When a neutral Y vacancy in Y3NiGa3Si2 (space group P31m) (27-atom cell) is calculated with r2SCAN+rVV10, the D(E) averaged from about 0.4 eV below to about 0.4 eV above EF is 0.377 states/eV per atom. When Ag2AsSe3(0 1 0) (space group Imm2) (12.0-Å-thick slab) is calculated with PET-OMAD-S (machine-learned potential), the specific surface energy is 0.19 J/m2. We ran SevenNet-0+D3(BJ) (machine-learned potential) on Ge replacing Co (GeCo) in AlCoMn2 (space group F-43m) (substituted fraction x = 1/8) and found that its substitution energy E_sub is -0.23 eV. When Zr3HfMgN5 (space group Cm) is calculated with MACE-MPA-0 (machine-learned potential), the mean atomic volume is 11.8 Å^3/atom. We ran r2SCAN on Hf replacing Nb (HfNb) in W2NbGe2Si4 (space group Fmm2) (substituted fraction x = 1/4) (remark: doubtful) and found that its substitution energy E_sub is 0.26 eV. When Hf6Re2WPt3 (space group Cmmm) is calculated with LDA, the D(E) averaged from about 0.4 eV below to about 0.4 eV above EF is 0.544 states/eV per atom. We ran HSE06 on Cu4Ru2La3(0 0 1) (space group C2/m) (8.0-Å-thick slab) and found that its D(E) averaged from about 0.2 eV below to about 0.2 eV above EF is 0.339 states/eV per atom. We ran r2SCAN on Ru3Cr(11-20) (space group P-6m2) (5.3-Å-thick slab) and found that its average nearest-neighbor distance is 2.409 Å, its slab thickness between the outermost nuclei is 3.799 Å and its shortest interatomic contact is 2.329 Å. When ZnRhRuTi(1 1 0) (space group F-43m) (6.4-Å-thick slab) is calculated with r2SCAN+SOC, the specific surface energy is 2.19 J/m2. When a (10-11)-cut slab of AlP3 (~10 Å thick, outermost Al replaced by Ge) is calculated with r2SCAN, the calculated VBM–CBM gap is 0.00 eV. We ran HSE12s on the (010) surface of FeGaGe (space group Fddd) (8.5 Å film) and found that its calculated VBM–CBM gap is 0.00 eV. When the neutral O interstitial (O_i) in GaIn2P3 (space group Pmn21) (24-atom simulation cell, with respect to the elemental phases) is calculated with LAK (remark: doubtful: it includes the strain energy of another functional's geometry), the E_form is -1.47 eV. When AuVNb2(1 1 0) (space group P4/mmm) (6.8-Å-thick slab) is calculated with MGGAC, the D(E) averaged from about 0.2 eV below to about 0.2 eV above EF is 0.824 states/eV per atom. We ran N12 on MnCo2Al (space group Fm-3m) and found that its D(E) averaged from about 0.4 eV below to about 0.4 eV above EF is 0.683 states/eV per atom, its spin polarization near EF is 69.69 % and its maximum local spin moment is 2.520 μ_B. We ran TASK on Ta3Zr2C5 (space group I4/mmm) and found that its calculated VBM–CBM gap is 0.00 eV. When TiZrBa2N4 (space group P4mm) is calculated with HSE06, the calculated widest DOS gap near the Fermi level EF is 1.847 eV and the calculated highest occupied to lowest unoccupied eigenvalue gap is 1.847 eV. When Ta2Se3S3 (space group Pm) is calculated with OFR2, the D(E) averaged from about 0.4 eV below to about 0.4 eV above EF is 0.190 states/eV per atom. When Co4Fe3 (space group R-3m) is calculated with PBEsol+DMFT, the highest long-lived on-site d-electron moment in the paramagnetic (PM) phase is 2.254 μ_B and the largest unscreened (instantaneous) d-shell local moment is 2.578 μ_B. When PbRhZrLi (space group F-43m) is calculated with LDA (remark: doubtful: it includes the strain energy of another functional's geometry), the formation energy is -0.60 eV/atom. When P replacing Te (PTe) in Bi3Pt2Te (space group P-3) (substituted fraction x = 1/6) is calculated with HSE06, the substitution energy E_sub is 0.75 eV. When Ni3Pt4W2(0 0 1) (space group C2/m) (15.1-Å-thick slab) is calculated with PBEsol, the specific surface energy is 2.66 J/m2. We ran rVV10 on Nb (space group Im-3m) and found that its D(E) averaged from about 0.4 eV below to about 0.4 eV above EF is 1.457 states/eV per atom. When O replacing N (ON) (site 5 of 7) in Ga2InSc4N7 (space group I4mm) (14.3% O-doped) is calculated with r2SCAN, the unit-cell parameter a is 3.176 Å, the lattice constant c is 31.37 Å, the doped-site bond distance d_avg, averaged over the 6 nearest neighbours is 2.324 Å and the relative change in volume per atom is 1.193 %. We ran PBEsol on Mg2Ni3In3 (space group P63/mcm) and found that its D(E) averaged from about 0.4 eV below to about 0.4 eV above EF is 0.375 states/eV per atom.